First-principles data

compound  space group  case  theory  remark  result
wz-ZnO:Li,Y with 8.33% Li and 8.33% Y as percentages of all cation sites  -  zero pressure, one Zn₄₀Li₄Y₄O₄₈ SQS, single-domain state  DFT-PBEsol  not checked against measurements  elastic constant C11 172 GPa; elastic constant C12 105 GPa; elastic constant C13 93 GPa; elastic constant C33 155 GPa; elastic constant C44 33 GPa
Co  #225  atomic carbon adsorbed on the (111) surface, surface: vicinal (332) (unreconstructed), step: B (close-packed, triangular microfacet), terrace width: 11.3 Å, coverage: 1 C/7.3 Å of step, site: mid-terrace fcc hollow, coordination: 3 Co_terrace  DFT-PBEsol  not checked against measurements; on a coarse k-mesh; may be a saddle  energy above its best site in the terrace's middle 0.24 eV